First-principles data

Q: What does PBEsol give for the (001) surface plane of fcc Ni (12.1 Å thin film)?
A: The total magnetic moment per atom is 0.65 Bohr magnetons per atom.

Q: What does PBEsol give for Cu3Co in P-6m2?
A: The total magnetic moment per atom is 0.37 Bohr magnetons per atom.

Task: estimate the r2SCAN result for the (11-20) surface plane of Gd2CCl in R-3m (3.6 Å thin film).
Answer: total magnetic moment per atom 3.75 Bohr magnetons per atom

Q: What does LDA give for the (11-20) surface plane of AlCrF6 in R-3 (7.4 Å thin film)?
A: The total magnetic moment per atom is 0.38 Bohr magnetons per atom.

Task: estimate the PBEsol result for Mg2OsRuO8 in P2.
Answer: total magnetic moment per atom 0.12 Bohr magnetons per atom

Q: What does PBEsol give for the (100) surface plane of FeYF6 in C2/m (7.9 Å thin film)?
A: The total magnetic moment per atom is 0.61 Bohr magnetons per atom.

Q: What does PBEsol give for a (110)-oriented film of AlCr (~11 Å thick, outermost Al replaced by In) (remark: doubtful)?
A: The total magnetic moment per atom is 0.21 Bohr magnetons per atom.

Task: estimate the PBEsol result for the (100) surface plane of UPAs in P4/nmm (7.6 Å thin film).
Answer: total magnetic moment per atom 0.31 Bohr magnetons per atom

Q: What does PBEsol give for a (010) film of TiRh2 (about 8 Å thick, with Co for the outermost Rh)?
A: The total magnetic moment per atom is 0.27 Bohr magnetons per atom.

Q: What does HISS give for the (100) surface plane of In2Co in Fddd (5.2 Å thin film)?
A: The total magnetic moment per atom is 0.58 Bohr magnetons per atom.

Q: What does r2SCAN give for the (11-20) surface of CoNiCu3 in R3m (6.2 Å film)?
A: The total magnetic moment per atom is 0.51 Bohr magnetons per atom.

Task: estimate the r2SCAN result for the (110) surface plane of Ni2Sc3Mg2 in Cmmm (7.2 Å thin film).
Answer: total magnetic moment per atom 0.10 Bohr magnetons per atom

Q: What does LDA give for the (11-20) surface plane of VCrTlI6 in P312 (7.1 Å thin film)?
A: The total magnetic moment per atom is 0.67 Bohr magnetons per atom.

Task: estimate the HSE06 result for Mn4Be3Si3O12Se in P-43n (remark: not the ground state).
Answer: total magnetic moment per atom 0.87 Bohr magnetons per atom

Task: estimate the HSE06 result for the (11-20) surface plane of Ga3ZnCo4 in R-3m (4.0 Å thin film) (remark: doubtful: the cells may be in different spin or electronic states, so their differences needn't come from the stated change).
Answer: total magnetic moment per atom 0.93 Bohr magnetons per atom

Q: What does PBEsol give for the (010) surface plane of Ni5Ge in Cmmm (15.5 Å thin film)?
A: The total magnetic moment per atom is 0.16 Bohr magnetons per atom.